Computed values

According to GGA-PBE, MnCoSn2O6 (R3) (remark: not the ground state) has a net spin moment of 0.78 μB per atom.
At the GGA-PBEsol level, a (10-10) film of MnPdGe (about 10 Å thick, with Hf for the outermost Pd) shows a net spin moment of 1.01 μB per atom.
According to GGA-PBE, the (11-20) NiAs-type CrTe surface (8.3 Å thick) has a net spin moment of 1.99 μB per atom.
At the GGA-PBE level, the (11-20) LiDyS2 surface (#166) (3.9 Å thick) shows a net spin moment of 1.25 μB per atom.
At the GGA-PBE level, the (100) beta-MnO2 surface (11.1 Å thick) (remark: not the ground state) shows a net spin moment of 1.00 μB per atom.
According to GGA-PBEsol, the (111) surface of Fe3Ge (Pm-3m) (8.3 Å film) has a net spin moment of 1.66 μB per atom.
At the GGA-PBEsol level, the (110) surface of CoPtNi (I4mm) (7.4 Å film) shows a net spin moment of 0.95 μB per atom.
According to SCAN, Mo4FeCoB4 (#83) has a net spin moment of 0.35 μB per atom.
At the GGA-PBE level, a (001)-oriented film of Fe4Ni (approx. thickness 7 Å, Ru instead of the outermost Fe) shows a net spin moment of 1.38 μB per atom.
At the PW91 level, the (110) Heusler TiCo2Mn surface (#225) (8.3 Å thick) (remark: doubtful) shows a net spin moment of 1.07 μB per atom.
At the GGA-PBEsol level, the (110) CsCl-type MnRh surface (4.2 Å thick) shows a net spin moment of 2.01 μB per atom.
At the PBE+U level, the (010) Li2FeCoO4 surface (#12) (5.6 Å thick) shows a net spin moment of 1.00 μB per atom.